Computed values

TlInCl6 (space group R-3) | DFT (PBEsol) | E_f -0.90 eV atom⁻¹